Calculated properties

formula  symmetry  system  functional  result
monoclinic Pt1 S2 Te2 Zr1  Pm  ultrathin sheet, 2 monolayers  rev-vdW-DF2  mean distance to the nearest neighbour 2.554 Å; height between the outermost atoms 9.792 Å; mean spacing of the layers 6.251 Å
(010)-oriented monoclinic Cu1 In2 surface  C2/m  5.3 Å thick layer  PBE  mean distance to the nearest neighbour 2.650 Å; distance between the film's outermost nuclei 3.735 Å; shortest distance between two atoms 2.479 Å
YSc2InN4  I4/mmm  (100) surface, 4.6 Å film  r²SCAN  mean distance to the nearest neighbour 2.193 Å; distance between the film's outermost nuclei 2.763 Å; shortest distance between two atoms 2.094 Å
(10-10)-oriented hexagonal Mg1 Pt1 Sc1 Si1 surface  P63mc  11.2 Å thick layer  PBEsol  mean distance to the nearest neighbour 2.556 Å; distance between the film's outermost nuclei 10.02 Å; shortest distance between two atoms 2.332 Å
(11-20)-oriented rhombohedral Cd1 Se1 Sn1 Te1 surface  R3m  6.4 Å thick layer  PBEsol  mean distance to the nearest neighbour 2.723 Å; distance between the film's outermost nuclei 5.344 Å; shortest distance between two atoms 2.634 Å
Co1 Pt1  -  (11-20) slab, roughly 8 Å in thickness, a {110} face of the cubic parent, outermost cobalt substituted with nickel  PBE  mean distance to the nearest neighbour 2.567 Å; height between the outermost atoms 6.695 Å; distance from a replaced site to the nearest atom of the rest of the film 2.486 Å
(100)-oriented orthorhombic ordered AlP0.6As0.4 surface  Imm2  7.9 Å thick layer  PBEsol  mean distance to the nearest neighbour 2.361 Å; distance between the film's outermost nuclei 6.544 Å; shortest distance between two atoms 2.329 Å
(100)-oriented orthorhombic Au1 Cs1 O1 surface  Cmcm  11.6 Å thick layer  r²SCAN  mean distance to the nearest neighbour 2.314 Å; distance between the film's outermost nuclei 8.786 Å; shortest distance between two atoms 2.024 Å
(001)-oriented orthorhombic Nb1 Si6 Ta2 surface  C222  6.6 Å thick layer  PBE  mean distance to the nearest neighbour 2.614 Å; distance between the film's outermost nuclei 4.552 Å; shortest distance between two atoms 2.562 Å
Ga4AlP5  R3m  (11-20) surface, 3.8 Å film  LDA  mean distance to the nearest neighbour 2.268 Å; distance between the film's outermost nuclei 2.358 Å; shortest distance between two atoms 2.263 Å
galena (PbS)  Fm-3m  (001) surface, 5.9 Å film  PBEsol  mean distance to the nearest neighbour 2.656 Å; distance between the film's outermost nuclei 2.810 Å; shortest distance between two atoms 2.656 Å
TiGeSi  F222  (110) surface, 4.3 Å film  PBE  mean distance to the nearest neighbour 2.518 Å; distance between the film's outermost nuclei 3.301 Å; shortest distance between two atoms 2.502 Å